Simulation summary

Crystal; Symmetry; System; Theory; Remark; Result
isolated system of one neutral selenium atom and one neutral yttrium atom; -; lowest potential curve found, separated-atom asymptote set to zero; scalar-relativistic ωB97M-V; not checked against measurements; "interaction potential at an internuclear distance of 1.3 Å 50.87 eV; interaction potential at an internuclear distance of 1.4 Å 33.76 eV; interaction potential at an internuclear distance of 1.5 Å 21.80 eV; interaction potential at an internuclear distance of 1.6 Å 13.34 eV; interaction potential at an internuclear distance of 1.8 Å 2.973 eV; interaction potential at an internuclear distance of 2 Å -1.961 eV"
gallium-doped wurtzite Al0.67Sc0.33N (50% of cation sites); -; zero external stress, random alloy modelled by one Ga24Sc16Al8N48 SQS; r2SCAN+rVV10; -; "low-frequency dielectric constant for E ⊥ c, clamped cell 10.33; clamped static relative permittivity along the c axis 12.99"
gadolinium-doped wurtzite Al0.83Sc0.17N (2.08% of cation sites); -; zero external stress, random alloy modelled by one Al39Sc8GdN48 SQS; DFT-HSE06; -; "low-frequency dielectric constant for E ⊥ c, clamped cell 8.70; clamped static relative permittivity along the c axis 10.95"
α-cristobalite SiO2(101) with 4.9 single silanols per nm²; -; reaction O-H* + SiMe(OMe)3 → O-SiMe(OMe)2* + MeOH (first ligand exchange), 1.63 nm² cell; ωB97M-V//r2SCAN+rVV10; not checked against measurements; "reactant adsorption energy (negative if bound) -1.08 eV; E_rxn (separated products vs. separated reactants) -0.73 eV; energy of the separated products relative to the separated reactants, at the best site found -0.83 eV; energy of reaction from isolated reactants to adsorbed products, before any product desorbs -1.08 eV; energy of desorption of the gaseous product 0.35 eV"
clean Ru(0001) surface; -; "HfI4 adsorbed on a full inhibitor layer of aniline (bound by aniline → C6H6N* + ½ H2; 1.9 per nm²), less one molecule per cell,, 1.57 nm² of surface per supercell"; transition-state theory on optB88-vdW//r2SCAN+rVV10; "not checked against measurements; with estimated vibrations"; "molecular desorption activation energy from the local Arrhenius slope at 250 °C 4.37 eV; lg(k_des/s⁻¹), molecular desorption, T = 150 °C -33.5; lg(k_des/s⁻¹), molecular desorption, T = 250 °C -23.6; lg(k_des/s⁻¹), molecular desorption, T = 350 °C -16.8"
bare Cu(111) surface; -; ordered monolayer of the carboxylic acid C12H25NO2 (R-COOH → RCOO* + ½ H2, R = 11-aminoundecyl); BEEF-vdW on rev-vdW-DF2 geometries; "not checked against measurements; a small difference, which magnifies errors"; "energy change per molecule added on taking the packing density from 3.64 to 4.55 per nm² (negative if energy is released) -1.1 eV; energy change per molecule added on taking the packing density from 4.55 to 5.21 per nm² (negative if energy is released) 0.8 eV"
bare TiN(100) surface; -; inhibitor layer of bis(dimethylamino)dimethylsilane (bound by SiMe2(NMe2)2 → SiC4H12N* + C2H6N*), 1.78 nm² of surface per supercell; RPBE//r2SCAN+rVV10; r2SCAN+rVV10 missed its lab check on layers' densities and losses; "stepwise reaction energy per added molecule for a coverage increase from 0 to 0.6 molecules/nm² 1.01 eV; stepwise reaction energy per added molecule for a coverage increase from 0.6 to 1.1 molecules/nm² 1.01 eV; stepwise reaction energy per added molecule for a coverage increase from 1.1 to 1.7 molecules/nm² 4.79 eV"
cyclo[CH2CH2CHCHCH] adsorbed on Ir(211); -; -; rev-vdW-DF2; -; "net QTAIM charge on the adsorbate -0.04 e; work-function difference between the surface with and without the adsorbate, one adsorbate per 1.09 nm² -0.85 eV; wavenumber of the stiffest harmonic adsorbate mode 3098 1/cm"
a-InGaZnO (In:Ga:Zn = 1:3:6); -; "O atom (bonded to 1 Ga and 3 Zn; 3.28 Å from the defect) at an O vacancy holding one H (charge +1; as H on metal; the missing O was bonded to 1 Ga and 3 Zn; nearest metals Zn at 1.7 Å, Zn at 1.9 Å, Zn at 2.2 Å, Ga at 2.9 Å and Zn at 2.9 Å)"; LAK on r2SCAN geometries; "such values missed their lab check; a learned potential made the glass"; ¹⁷O QCC (C_Q) -2.77 MHz
4H-SiC; P63mc; Rh on Si's site, 4H polytype, hexagonal (h) Si site, charge +1, no free-carrier scattering, 1e20 defects/cm³, averaged over directions; PBEsol (partly with r2SCAN force constants) + T-matrix and Boltzmann transport; "the same calculation in r2SCAN missed its lab check on dopants that give free carriers; the defect's scattering is probably a little low; from a small supercell, whose images affect the defect strongly"; LTC at room temperature with the defect modelled solely by changes in interatomic force constants 294 W/(m·K)
gaseous AgH; -; name: silver monohydride; ωB97M-V//ωB97X-D3(BJ); not checked against measurements; "first vertical ionization energy 9.25 eV; adiabatic IE 9.20 eV; vertical electron affinity (VEA) 0.40 eV; adiabatic EA 0.46 eV; vertical detachment energy of the anion 0.47 eV"
a-Al2O3/a-InGa3Zn2O8 interface with a nearby oxygen vacancy; -; at a depth of 1.2 Å in amorphous Al2O3 from interface 1, with 2 Al and 1 Ga nearest neighbors, EF = E_VBM of a-InGa3Zn2O8, relative to molecular O2; HISS; "one site in one model; includes a wider rearrangement of the stack; not converged with the cell's size; not checked against measurements"; E^f (q = +1) 2.32 eV
Mo(110)-(2×1) with 0.5 ML of O in threefold hollow sites; -; "C atom (in C8H8O2Ru; bonded to 2 H and 2 C; one of 2 alike) of reacted tricarbonyl(1,3-cyclohexadiene)ruthenium (split into C8H8O2Ru (on Mo and O) and CO (on Mo)), θ = 0.89 nm⁻²"; RPBE ΔSCF on r2SCAN+rVV10 geometries; "not checked against measurements; other products may be lower"; core-level C 1s binding-energy shift (relative to C bonded to 2 H and 2 C in gaseous Ru(chd)(CO)3, after adding the adsorbate-free surface's work function) -1.22 eV
amorphous In-Ga oxide (In:Ga = 1:5); -; "O atom (bonded to 4 Ga; 3.03 Å from the defect) at interstitial H (charge +1; as a hydroxyl; nearest metals Ga at 2.3 Å, Ga at 2.6 Å, Ga at 2.6 Å, Ga at 2.7 Å and Ga at 2.9 Å)"; LAK on r2SCAN geometries; "such values missed their lab check; a learned potential made the glass"; ¹⁷O QCC (C_Q) -1.50 MHz
hydroxylated ZrO2(-111) in the monoclinic phase, with 4.5 bridging OH/nm²; -; bis(2,4-dimethylpentadienyl)ruthenium adsorbed, 1.33 nm² of surface per supercell; HSE06-D3(BJ)//r2SCAN+rVV10; not checked against measurements; non-dissociative adsorption energy (negative if bound) -1.32 eV
amorphous Al2O3 with 7.2 OH per nm², carrying the product of MoF6 → MoF5* + F* (with one of the surface's O pulled off it and onto the Mo in the product's settled form, so that the unit has no bond to the surface); -; reaction MoOF5* + H2 → MoHOF4* + HF, at a gas pressure of 10 Pa, in a 1.11 nm² simulation cell; transition-state theory on r2SCAN+rVV10; "not checked against measurements; one patch of a glass that a learned potential made; the precursor's own reaction is doubtful; the slab has a lower form"; "Arrhenius activation energy referenced to the adsorbed state at 250 °C 1.60 eV; log10 of the pre-exponential factor for the reaction from the adsorbed state in s⁻¹ at 250 °C 10.9; base-10 logarithm of the unimolecular rate constant from the adsorbed state in s⁻¹ at 250 °C -4.5; log10(k_rev/s⁻¹) at 250 °C 4.0; Arrhenius activation energy of the gaseous product's desorption step, 250 °C 0.47 eV; base-10 logarithm of the Arrhenius A factor for release of the gaseous product from the surface, in s⁻¹, at 250 °C 15.7"
one Ir adatom on free-standing monolayer 1H-MoS2 with two S vacancies, one per face at the closest possible separation, under 4% biaxial tensile strain; -; at its adsorption site; r2SCAN+rVV10; this method missed its lab check; vertical distance from the sheet midplane 0.66 angstrom
amorphous In-Ga oxide (In:Ga = 3:1); -; O atom (bonded to 2 In and 1 Ga at 1.84 to 2.10 Å), defect-free, quenched sample 2; r2SCAN with semicore states; "such values missed their lab check; a learned potential made the glass"; ¹⁷O QCC (C_Q) 5.27 MHz
(In, Nb) co-doped SrTiO3 perovskite (1 In and 1 Nb on Ti sites per 4 f.u.); -; most stable configuration found, fully relaxed, P1 symmetry, pseudocubic a ≤ b ≤ c, clamped single-domain values at 0 K; r2SCAN+rVV10 with PBEsol's Born charges and ε∞; "this method missed its lab check; functionals disagree on how polar it is; the cell is polar, so this may be a frozen ferroelectric's response; omits the quantum motion that keeps real SrTiO3 non-polar"; "smallest principal value of the zero-frequency dielectric tensor 56.5; middle eigenvalue of the static dielectric tensor 77.7; max. principal static k-value 147"
the gas-phase abstraction BCl3 + CH3 → BCl2 + CH3Cl; -; -; PBE0-D3(BJ)//ωB97X-D3(BJ); "the same calculation in ωB97M-V missed its lab check on activation energies; the saddle lies below the separated products"; doublet TS enthalpy relative to isolated reactants (T = 298 K) 121.1 kJ mol⁻¹
Be; P63/mmc; cleavage on the (01-12) plane, cut between atomic planes 0.44 Å apart; r2SCAN+rVV10 on r2SCAN geometries; not checked against measurements; "relaxed W_sep (1×1 cell, total for the two surfaces) 4.98 J/m^2; unrelaxed work of separation (both surfaces combined) 5.19 J/m^2; critical stress σc for rigid cleavage, estimated at the r²SCAN peak-stress opening 40.7 GPa"
α-In2Se3 homobilayer in the AcBbA BcCaB configuration with both tetrahedrally coordinated sides at the interface; -; -2% equibiaxial strain, bottom-up stacking notation, uppercase anions; rev-vdW-DF2; "not checked against measurements; a layer's own planes slip at some shifts, so it may keep its form only by symmetry"; "vacuum-aligned VBM (upper-side vacuum) -6.346 eV; energy of the conduction band bottom with the top-side vacuum level set to zero -5.881 eV"
gaseous HfBr3; -; name: hafnium tribromide; binary-encounter-Bethe (BEB) theory on Hartree-Fock orbitals with an ωB97M-V threshold; "not checked against measurements; Hartree-Fock's electronic state may differ from DFT's"; "Maxwellian electron-impact ionization rate coefficient at Te = 2 eV 5.6e-16 m³/s; Maxwellian electron-impact ionization rate coefficient at Te = 3 eV 4.3e-15 m³/s; Maxwellian electron-impact ionization rate coefficient at Te = 5 eV 2.6e-14 m³/s; Maxwellian electron-impact ionization rate coefficient at Te = 10 eV 1.3e-13 m³/s"
an extra Cu atom in organosilicate glass (SiCOH) with two methyl groups to three Si; -; Fermi level at mid-gap; DD-PBE0 on r2SCAN geometries; "not checked against measurements; the glass is a bond-switching model"; energetically favoured charge state 1 e
β-Si3N4; P63/m; interstitial Si, net spin 1 μB at charge +3 and 0 μB at charge +2, in a metastable form at charge +2; HISS; such values missed their lab check; "E(q = +3, Req of q = +2) − E(q = +3, Req of q = +3) 1.24 eV; mean number of phonons emitted (Huang–Rhys factor) on relaxing in charge state +3 from the charge +2 geometry 20; ħΩ (charge +3, +3/+2 configuration coordinate) 56 meV; E(q = +2, Req of q = +3) − E(q = +2, Req of q = +2) 1.33 eV; mean number of phonons emitted (Huang–Rhys factor) on relaxing in charge state +2 from the charge +3 geometry 26; ħΩ (charge +2, +3/+2 configuration coordinate) 47 meV"
ScSi; Cmcm; Sc on Si's site paired with one Si vacancy; DFT-r2SCAN; "this method missed its lab check on diffusion in compounds; uses lower magnetic states in which it wasn't relaxed"; defect formation energy (effective), E_f^eff, for the on-stoichiometry crystal at 300 °C 5.02 eV
the reaction Al(CH3CH(CH3)O)(N(CH3)2)* → Al(N(CH3)2)* + CH3CH(CH3)O* on Al-terminated γ-TiAl(110); -; -; rev-vdW-DF2; -; "Al–O distance in the transition state, breaking bond 2.90 angstrom; transition-state imaginary-mode wavenumber with immobile slab atoms, sign dropped 55 1/cm; Bader charge on the adsorbate in the transition state (net) -1.42 e; ZPE correction to the forward barrier -0.05 eV"
one H substituting for O in amorphous Ga2O3; -; -1 charge state, H–Ga bond length 1.52 Å, shortest H···O distance 2.39 Å; DFT-r2SCAN; "a learned potential made the glass; this method's wavenumbers just missed their lab check"; "largest harmonic wavenumber of the hydrogen vibrations 2074 1/cm; q_Bader(H) -0.35 e"
bare NiSi(010), in the setting Pnma, whose b is the shortest axis; -; Cl atom (bonded to Ti) of intact adsorbed TiCl4, coverage 0.89 per nm²; r2SCAN on r2SCAN+rVV10 geometries; "the thin slab distorts; the surface is metastable, as it has a lower form; may be in another magnetic state; at best metastable, as a reacted form is lower"; "net Bader charge of the chlorine atom in the ground state -0.53 e; Cl Bader charge (core-hole state, incl. hole charge) 0.02 e; adsorbate Bader electron gain in the core-hole state (overstates charge transfer) 0.78"
amorphous WO3 with 4.1 OH per nm² (a model of tungsten's native oxide); -; full inhibitor layer of pyridine (bound by pyridine + H* → C5H6N*), 1.46 nm² cell, 1.4 molecules per nm²; ωB97M-V//r2SCAN+rVV10; "r2SCAN+rVV10 missed its lab check on layers' densities and losses; one more molecule would fit; one patch of a glass that a learned potential made; this layer may not form"; "mean reaction energy per molecule -1.15 eV; reaction energy for refilling the vacancy left by the most weakly bound molecule -0.99 eV"
ferroelectric orthorhombic HfO2; -; Al–N defect pair (Al_Hf–N_O), most stable configuration of each charge state; DD-r2SCAN; not checked against measurements; "transition level ε(+3/+1) measured from the VBM 2.32 eV; pressure coefficient of the (+3/+1) transition level relative to the valence band maximum -2 meV/GPa; pressure dependence of the (+3/+1) level depth below EC, d(EC − ET)/dP 13 meV/GPa"
Si; -; N–Te defect pair (N_Si–Te_Si), charge +1, atom: Si with 1 N at 1.83 Å and 3 Si at 2.35 to 2.44 Å, 1.8 Å from the defect; HSE06 ΔSCF on r2SCAN geometries; "such values missed their lab check; one k-point can split like atoms by about 0.3 eV; the frozen core may make Si's shifts 10 to 20% too large"; Si 2p core-level binding energy shift from the defect-free crystal 1.20 eV